First-principles data

## WC (#187), oxygen hopping between interstitial positions, direction of maximum diffusivity [001], in O2 at 1 bar, extrapolated from infinite dilution, compound phases not considered
r2SCAN + harmonic transition-state theory results
remark: not checked against measurements; a lower path may have been missed
log10 permeability in atoms/(m·s) at 100 °C: -48.7
log10 permeability in atoms/(m·s) at 400 °C: -18.9
log10 permeability in atoms/(m·s) at 800 °C: -5.0

## Cu (Fm-3m), H migration by the interstitial mechanism, no tunneling, under 1 bar of H2, as if the solution stayed dilute and no compound formed
r2SCAN+rVV10 + harmonic transition-state theory on rescaled r2SCAN geometries and vibrations results
remark: the same calculation in r2SCAN missed its lab check on activation energies
log10 permeability in atoms/(m·s) at 100 °C: 8.1
log10 permeability in atoms/(m·s) at 400 °C: 13.2
log10 permeability in atoms/(m·s) at 800 °C: 15.5

## Ni3Si (Pm-3m), N migration by the interstitial mechanism, under 1 bar of N2, as if the solution stayed dilute and no compound formed
RPBE + harmonic transition-state theory on rescaled r2SCAN geometries and vibrations results
remark: not checked against measurements; reaching this path from the most stable site may cost more
log10 permeability in atoms/(m·s) at 100 °C: -26.3
log10 permeability in atoms/(m·s) at 400 °C: -6.5
log10 permeability in atoms/(m·s) at 800 °C: 2.7

## AuAl2 (#225), hydrogen hopping between interstitial positions, tunneling neglected, 1 bar H2, assuming a dilute solution and no compound formation
RPBE + harmonic transition-state theory on rescaled r2SCAN geometries and vibrations results
remark: not checked against measurements; rough, as the barrier is comparable to kT
log10 permeability in atoms/(m·s) at 100 °C: 2.5
log10 permeability in atoms/(m·s) at 400 °C: 9.8
log10 permeability in atoms/(m·s) at 800 °C: 13.2

## RuAl (Pm-3m), B migration by the interstitial mechanism, under 1 bar each of B2H6 and H2, as if the solution stayed dilute and no compound formed
r2SCAN + harmonic transition-state theory results
remark: not checked against measurements; beyond the dilute limit, so only a formal value
log10 permeability in atoms/(m·s) at 400 °C: 12.1
log10 permeability in atoms/(m·s) at 800 °C: 18.3

## Rh (#225), bromine hopping between interstitial positions, exposed to HBr and H2 at 1 bar each, extrapolated from infinite dilution, ignoring compound formation
PBEsol + harmonic transition-state theory on rescaled r2SCAN geometries and vibrations results
remark: not checked against measurements; the small cell strains the interstitial, raising its energy; the small cell strains the saddle, raising its energy
log10 permeability in atoms/(m·s) at 100 °C: -105.8
log10 permeability in atoms/(m·s) at 400 °C: -50.9
log10 permeability in atoms/(m·s) at 800 °C: -25.4

## OsAl (#221), nitrogen hopping between interstitial positions, exposed to NH3 and H2 at 1 bar each, extrapolated from infinite dilution, ignoring compound formation
RPBE + harmonic transition-state theory on rescaled r2SCAN geometries and vibrations results
remark: not checked against measurements
log10 permeability in atoms/(m·s) at 100 °C: -24.3
log10 permeability in atoms/(m·s) at 400 °C: -2.7
log10 permeability in atoms/(m·s) at 800 °C: 7.6

## TiAl3 (#139), oxygen hopping between interstitial positions, fast-diffusion direction, little anisotropy, 1 bar O2 atmosphere, dilute-limit model excluding compound formation
RPBE + harmonic transition-state theory on rescaled r2SCAN geometries and vibrations results
remark: not checked against measurements; beyond the dilute limit, so only a formal value
log10 permeability in atoms/(m·s) at 100 °C: 37.3
log10 permeability in atoms/(m·s) at 400 °C: 28.7
log10 permeability in atoms/(m·s) at 800 °C: 24.8

## Al3Sc (#221), iodine hopping between interstitial positions, at rest I takes a site of Al and pushes that atom out, under 1 bar of I2, as if the solution stayed dilute and no compound formed
PBEsol + harmonic transition-state theory on rescaled r2SCAN geometries and vibrations results
remark: not checked against measurements; the small cell strains the interstitial, raising its energy; the small cell strains the saddle, raising its energy
log10 permeability in atoms/(m·s) at 100 °C: -69.3
log10 permeability in atoms/(m·s) at 400 °C: -30.6
log10 permeability in atoms/(m·s) at 800 °C: -12.6

## Nb (#229), nitrogen hopping between interstitial positions, N2 atmosphere at 1 bar, treated as a dilute solid solution with no compound precipitation
RPBE + harmonic transition-state theory on rescaled r2SCAN geometries and vibrations results
remark: the same calculation in r2SCAN missed its lab check on diffusivities; beyond the dilute limit, so only a formal value
log10 permeability in atoms/(m·s) at 100 °C: 28.5
log10 permeability in atoms/(m·s) at 400 °C: 23.9
log10 permeability in atoms/(m·s) at 800 °C: 21.8

## RuSi (#221), carbon hopping between interstitial positions, exposed to CH4 and H2 at 1 bar each, extrapolated from infinite dilution, ignoring compound formation
PBEsol + harmonic transition-state theory on rescaled r2SCAN geometries and vibrations results
remark: not checked against measurements
log10 permeability in atoms/(m·s) at 100 °C: -52.0
log10 permeability in atoms/(m·s) at 400 °C: -16.3
log10 permeability in atoms/(m·s) at 800 °C: 0.4

## RuTi (#221), hydrogen hopping between interstitial positions, tunneling neglected, 1 bar H2, assuming a dilute solution and no compound formation
r2SCAN+rVV10 + harmonic transition-state theory on rescaled r2SCAN geometries and vibrations results
remark: not checked against measurements
log10 permeability in atoms/(m·s) at 100 °C: 7.4
log10 permeability in atoms/(m·s) at 400 °C: 12.8
log10 permeability in atoms/(m·s) at 800 °C: 15.3